Calculated properties

PET-OMAD-S (machine-learned potential) run on PtCu2 intermetallic (Immm, #71) finished: Hill shear modulus = 48.77 GPa, modulus of elasticity (Hill average) = 134.7 GPa, Poisson's ratio (Hill) = 0.381, polycrystalline longitudinal sound velocity = 4.235 km/s, vt (polycrystal) = 1.860 km/s, elastic Debye temperature θD = 268.3 K
PBE run on scandium indium aluminum nitride (Sc2InAlN4) (R-3m, #166) finished: electron effective mass = 0.52 mₑ
LDA run on Ge2C (I41/amd) finished: E_f = 0.61 eV atom⁻¹
PBE run on B1 RbF finished: compression modulus = 25 GPa [experiment: bulk modulus = 27.72 GPa (NaCl structure, 298 K, from single-crystal elastic constants)]
r2SCAN+rVV10 run on alpha-Ta2C (P-3m1, #164) (remark: doubtful) finished: Fermi velocity averaged over the Fermi surface = 4.569 10⁵ m/s
SCAN run on HfSiC2 (R3m, #160), biaxial ε∥ = -1.2%, (0001) plane finished: strain-induced change in total energy = 4.226 meV atom⁻¹, ⟨σ∥⟩ (tension positive) = -4.336 GPa
PBEsol run on sodium indium oxide (NaInO2) (R-3m, #166), biaxial ε∥ = +1.2%, (0001) plane finished: compression modulus = 92 GPa
LDA (VWN) run on fluorite CdF2 (Fm-3m), on the lattice of CaF2 finished: hole conductivity effective mass (directional harmonic mean) = 2.671 mₑ